First-principles data

According to DFT-LDA, InAl2P3 [P6_322, hexagonal] has an electronic density of states near the Fermi level (within about 0.4 eV) of 0.310 states/eV per atom and an enthalpy of mixing ΔH_mix from the P63/mmc end members AlP and InP of 77.15 meV atom⁻¹.
At the SevenNet-0+D3(BJ) (machine-learned potential) level, HgRbCsTe [F-43m, cubic] (remark: without LO-TO splitting) shows a highest-frequency Γ mode without LO–TO splitting of 69 cm^-1.
At the r²SCAN level, Ir7Hf [Fm-3m, cubic] shows a calculated density of 21.47 g/cm³, an average nearest-neighbour interatomic distance of 2.752 Å, a lattice constant a of 7.783 Å and a Hf-site bond length averaged over the 12 nearest neighbours of 2.752 Å.
According to HSE, CuPdSbO [P4/nmm, tetragonal] has a single-crystal elastic constant C33 of 43.70 GPa, a single-crystal elastic constant C44 of 0.70 GPa and a Hill-averaged Poisson ratio of 0.442.